Computed values

- diffusion of Al along the fcc Rh Σ5 (210)[001] symmetric tilt GB: DFT-PBEsol (remark: the same calculation in r2SCAN missed its lab check) segregation energy from the energetically most favorable site in bulk rhodium (negative if exothermic) -0.35 eV
- bare GaN(10-10), C atom (bonded to O and 2 C, and to N of the surface) of intact adsorbed acetylacetone (enol), coverage 1.01 per nm²: HSE06 ΔSCF on r2SCAN+rVV10 geometries (remark: not checked against measurements; at best metastable, as a reacted form is lower) C 1s BE relative to C coordinated to O and 2 C in acetylacetone vapor (1.31, 1.38 and 1.49 Å from the adjacent heavy atoms) -0.70 eV
- HfZrO₄ in No. 7, Sc–vacancy defect pair (Sc_Hf–V_O), on the O site with 2 Hf + 2 Zr neighbours at a mean 2.19 Å, net spin 0 μB at charge -1 and 1 μB at charge -2: DD-r2SCAN (remark: the pair isn't bound at some charges; the host also self-traps holes; such values missed their lab check) emission linewidth at 0 K for hole capture by the -2 charge state 0.50 eV
- bixbyite In₂O₃, F interstitial, net spin 1 μB at charge 0 and 0 μB at charge -1: DFT-r2SCAN (remark: one vibration describes it poorly; such barriers missed their lab check, and real ones can be far lower) classical barrier to electron trapping by the defect in charge state 0, from configuration-coordinate curves 0.00 eV
- gas-phase formation of SiH₂IOCH(CH₃)₂ and HI from SiH₂I₂ and CH₃CH(CH₃)OH by protonolysis: transition-state theory with Eckart tunneling on r2SCAN-D4//ωB97X-D3(BJ) (remark: the same calculation in ωB97M-V missed its lab check on rates) log10 k_HPL at 100 °C (k in cm³/molecule/s) -17.4, log10 k_HPL at 200 °C (k in cm³/molecule/s) -17.0, log10 k_HPL at 300 °C (k in cm³/molecule/s) -16.8, log10 k_HPL at 400 °C (k in cm³/molecule/s) -16.6
- regular O atom (as a self-trapping site) near the interface of amorphous HfO2 on amorphous SiO2, 1.1 Å into the amorphous HfO2 from interface 1, at a site bonded to 2 Hf: HISS (remark: one site in one model; shallow levels aren't counted) thermodynamically stable charge state with E_F at the valence band maximum of amorphous HfO₂ 2 e, stable defect charge for the Fermi level at the bottom of the conduction band of amorphous HfO₂ 0.00 e
- monoclinic Ga₂O₃, Li–vacancy defect pair (Li_Ga–V_O), charge +1, spin 1/2, on the Ga site with 4 O at a mean 1.84 Å and the O site with 3 Ga at a mean 1.91 Å, about C1 symmetry, nucleus: Ga with 4 O at 1.83 to 1.86 Å, 3.32 Å from the atom with the most spin: DFT-HSE06 (remark: the isotropic part lacks core polarization) smallest-magnitude principal value of the ⁶⁹Ga hyperfine tensor -14.9 MHz, ⁶⁹Ga principal hyperfine coupling constant (second largest in magnitude) -16.3 MHz, gallium-69 hyperfine parameter along the principal axis of strongest coupling -16.5 MHz
- reaction Hf(N(CH3)2)3(Cp)* + H* → Hf(N(CH3)2)3* + CpH* on Hf/N-terminated HfN(100): rev-vdW-DF2 (remark: this method missed its lab check; the path may rise further; only an estimate, as no saddle converged) transition-state energy relative to the separately adsorbed reactants 2.66 eV
- C substituting for O, with extra H, close to the interface of amorphous Al₂O₃ with bixbyite-type In₂O₃(001), 0.4 Å into the amorphous Al2O3 from interface 1: TASK (remark: one site in one model; a metastable level in HSE06; includes a wider rearrangement of the stack; the same calculation in HSE06 missed its lab check) +3/+2 ionization level above the VBM of bixbyite In₂O₃ 1.91 eV, +2/+1 ionization level above the VBM of bixbyite In₂O₃ 2.20 eV
- amorphous multicomponent oxide with In, Ga and Zn cations in a mole ratio of 2:3:1, O atom (bonded to 1 In, 1 Ga and 2 Zn; 2.90 Å from the defect) at an O vacancy holding one H (charge +1; as H on metal; the missing O was bonded to 2 Ga and 1 Zn; nearest metals Ga at 1.7 Å, Zn at 2.2 Å, Ga at 2.2 Å, Zn at 2.8 Å and Ga at 3.2 Å): DFT-r2SCAN (remark: not checked against measurements; a learned potential made the glass; includes a lasting rearrangement of the glass; without the cell's charged background, about 0.2 eV higher per unit of positive charge; with the core hole its sign may differ) initial-state O 1s core-level binding energy shift relative to the O average in the defect-free film 0.17 eV, O 1s BE shift (initial state only, same atom, defective minus pristine) 0.17 eV
- a parallel bilayer of GaSe-type AlTe in AbbA BccB stacking, sites lettered from the bottom, anions in capitals: rev-vdW-DF2 (remark: not checked against measurements) theoretical band gap 1.41 eV
- amorphous Ga-Zn mixed oxide with a molar Ga-to-Zn ratio of 1:5, O atom (bonded to 4 Zn; 3.96 Å from the defect) at an O vacancy (charge 0; the missing O was bonded to 1 Ga and 3 Zn; nearest metals Ga at 1.5 Å, Zn at 1.6 Å, Zn at 2.7 Å, Zn at 2.8 Å and Zn at 3.1 Å): DFT-r2SCAN (remark: such values missed their lab check; a learned potential made the glass) nuclear quadrupole coupling constant C_Q of ¹⁷O 2.48 MHz, EFG asymmetry parameter η 0.64
- SrTiO₃ in No. 221, (1 1 0) surface plane, cubic perovskite structure, 16.6 Å slab, relaxed in the 1×1 cell, a cut that shares one atomic plane's atoms between the two sides, with O outermost on both sides, for the O atom 0.92 Å below the outermost atom: DFT-r2SCAN (remark: in r2SCAN the structure is unstable, or nearly so, even before it's strained; may depend on the slab's thickness) outward displacement from the ideal bulk position 0.12 Å, magnitude of the lateral shift from the unrelaxed bulk position 0.20 Å, net Bader charge -1.34 e, shortest oxygen-titanium distance 2.001 Å
- initially bare anatase TiO2(001), after adsorbing 5.5 HBr per nm², 1.28 nm² cell: r2SCAN+rVV10 (remark: a rebuilt layer, which a real surface needn't reach; the starting surface has a lower form) vacuum-referenced VBM of the slab's upper half -7.12 eV, conduction band edge of the slab's upper half on the absolute (vacuum) scale -5.83 eV
- zinc-blende ZnTe, Ni substitutional on Zn, net spin 2 μB at charge 0 and 1 μB at charge -1: DFT-r2SCAN (remark: such barriers missed their lab check, and real ones can be far lower) classical barrier to electron trapping by the defect in charge state 0, from configuration-coordinate curves 1.24 eV, ΔE_b for e⁻ capture (Marcus), initial charge state 0 1.01 eV, Marcus hole-capture barrier, q = -1 0.97 eV
- bare α-Al2O3(1-102), ordered monolayer of the carboxylic acid C9H18O2 (R-COOH → RCOO* + H*, R = octyl, H* on a surface anion), 4.11 molecules per nm², 1 per cell: optB88-vdW on rev-vdW-DF2 geometries (remark: this kind of calculation missed its lab check; such changes were mostly too negative) ΔWF upon coating (vacuum-level offset, band bending not included) -1.45 eV